Computed values

- AlAsP (P fraction 0.6875)/GaP heterojunction, (001) orientation, at the in-plane lattice constant of AlAs0.3125P0.6875: HSE06 with spin–orbit coupling electron barrier from the first layer into the second 0.340 eV, hole barrier from the first layer into the second -0.471 eV, theoretical first layer's gap 2.094 eV, theoretical second layer's gap 1.963 eV
- GaAsSb (Sb fraction 0.375)/InGaAs (In fraction 0.5625) heterojunction, (001) orientation, at the in-plane lattice constant of InP: HSE06 with spin–orbit coupling electron barrier from the first layer into the second -0.377 eV, hole barrier from the first layer into the second 0.341 eV, theoretical first layer's gap 0.637 eV, theoretical second layer's gap 0.601 eV
- Ge/SiGe (Ge fraction 0.5) heterojunction, (001) orientation, at the in-plane lattice constant of Ge: HSE06 with spin–orbit coupling electron barrier from the first layer into the second -0.338 eV, hole barrier from the first layer into the second 0.290 eV, theoretical first layer's gap 0.716 eV, theoretical second layer's gap 0.668 eV
- Si0.65625Ge0.21875Sn0.125/Si heterojunction, (001) orientation, at the in-plane lattice constant of Si0.5Ge0.5: HSE06 with spin–orbit coupling electron barrier from the first layer into the second -0.348 eV, hole barrier from the first layer into the second 0.408 eV, theoretical first layer's gap 0.732 eV, theoretical second layer's gap 0.793 eV